Simulation summary

BiAlTeCl4 in I-4; r²SCAN+rVV10; elastic stiffness C11 33.1 GPa; elastic stiffness C12 11.9 GPa; elastic stiffness C13 11.6 GPa; elastic stiffness C33 22.8 GPa; elastic stiffness C44 5.1 GPa; elastic stiffness C66 7.7 GPa
Zr6As2O in No. 12; DFT (r2SCAN); elastic stiffness C46 6.6 GPa
KLi3PbO4 in P-1; DFT (r2SCAN); elastic stiffness C45 3.7 GPa; elastic stiffness C46 -4.3 GPa; elastic stiffness C56 5.0 GPa
RbCrV2O7 in No. 13; r²SCAN+U; elastic stiffness C46 -16.7 GPa
K3Al2As3 in No. 11; r²SCAN+rVV10; elastic stiffness C46 4.7 GPa
Ca2RhZn in P21/m; DFT (r2SCAN); elastic stiffness C11 70.0 GPa; elastic stiffness C12 34.5 GPa; elastic stiffness C13 24.3 GPa; elastic stiffness C22 77.4 GPa; elastic stiffness C23 34.2 GPa; elastic stiffness C33 67.2 GPa
BaRhIrGa2 in I-4m2; DFT (r2SCAN); elastic stiffness C11 159 GPa; elastic stiffness C12 51.5 GPa; elastic stiffness C13 37.0 GPa; elastic stiffness C33 60.2 GPa; elastic stiffness C44 41.1 GPa; elastic stiffness C66 54.5 GPa
NbRhGa2 in P4/mmm; DFT (r2SCAN); elastic stiffness C11 291 GPa; elastic stiffness C12 114 GPa; elastic stiffness C13 148 GPa; elastic stiffness C33 236 GPa; elastic stiffness C44 106 GPa; elastic stiffness C66 46.4 GPa